Computed values

With r2SCAN+rVV10, we obtain for the (110) surface of LiTiFePt (space group F-43m) (4.2 Å film) (remark: doubtful) a mean density of states in a window of roughly ±0.2 eV centred on E$_F$ of 0.619 states/eV per atom, a spin polarisation in the vicinity of the Fermi level of -45.87 % and a maximum site-projected spin moment of 2.891 μ_B.

Calculations on the (110) surface of TaNbWMo (space group P4mm) (4.5 Å film) with r2SCAN yield a mean density of states in a window of roughly ±0.2 eV centred on E$_F$ of 1.326 states/eV per atom.

Calculations on the (0001) facet of Cr-Ir compound CrIr$_3$ (space group No. 194) (8.5 Å thick layer) with r2SCAN (remark: doubtful) yield a mean density of states in a window of roughly ±0.2 eV centred on E$_F$ of 0.949 states/eV per atom.

Calculations on the (100) facet of Ba-Ga-Al compound BaGa$_3$Al (space group No. 107) (11.4 Å thick layer) with WC (remark: doubtful) yield a mean density of states in a window of roughly ±0.2 eV centred on E$_F$ of 0.478 states/eV per atom.

With r2SCAN, we obtain for the (10-10) surface of ZrIrAs (space group P-62m) (22.7 Å film) a mean density of states in a window of roughly ±0.2 eV centred on E$_F$ of 0.481 states/eV per atom.

Calculations on a (10$\bar{1}$1)-oriented slab of magnesium lanthanum arsenide (Mg$_2$LaAs$_2$) (ca. 10 Å thick, in the ordered crystal's own setting, outermost As sites occupied by Sb) with r2SCAN yield a mean density of states in a window of roughly ±0.2 eV centred on E$_F$ of 0.459 states/eV per atom.

Calculations on the (11$\bar{2}$0) facet of Co-Cu compound CoCu (space group No. 166) (7.4 Å thick layer) with PBEsol yield a mean density of states in a window of roughly ±0.2 eV centred on E$_F$ of 0.722 states/eV per atom, a spin polarisation in the vicinity of the Fermi level of -47.50 % and a maximum site-projected spin moment of 1.840 μ_B.

Calculations on a (101)-oriented slab of platinum silicide (PtSi) (thickness ~8 Å, Pd replacing the outermost Pt atoms) with HSE06 yield a mean density of states in a window of roughly ±0.2 eV centred on E$_F$ of 0.348 states/eV per atom.

With TM, we obtain for the (100) facet of plutonium osmium silicide (PuOs$_2$Si$_2$) (space group No. 139) (4.1 Å thick layer) (remark: doubtful) a mean density of states in a window of roughly ±0.2 eV centred on E$_F$ of 1.404 states/eV per atom, a spin polarisation in the vicinity of the Fermi level of 45.21 % and a maximum site-projected spin moment of 4.952 μ_B.

With r2SCAN+D3(BJ)-ATM, we obtain for the (110) surface of Ag9Cu (space group Pmmm) (9.3 Å film) (remark: doubtful) a mean density of states in a window of roughly ±0.2 eV centred on E$_F$ of 0.398 states/eV per atom.

With optB86b-vdW, we obtain for a 2D sheet of platinum palladium selenide (PtPdSe$_4$) (space group No. 12) (2-layer-thick film) a mean density of states in a window of roughly ±0.2 eV centred on E$_F$ of 0.277 states/eV per atom.

Calculations on the (010) surface of Ba2ZnAl2 (space group Immm) (6.8 Å film) with vdW-DF (remark: doubtful) yield a mean density of states in a window of roughly ±0.2 eV centred on E$_F$ of 0.772 states/eV per atom.